Computed values

At the DFT (LDA) level, Ga substituting for Si (next to 1 Co, 3 Ni, 3 Si and 3 W) in WCo2Ni2Si7 (space group R3m) (14.3% Ga) shows a density of states within about 0.4 eV of the Fermi level of 0.282 states/eV per atom. At the DFT-PBE level, substitutional cobalt (Co_{Ru}) in Ru (space group Fm-3m, no. 225) (on 1 of 27 sublattice sites) shows a density of states within about 0.4 eV of the Fermi level of 1.106 states/eV per atom.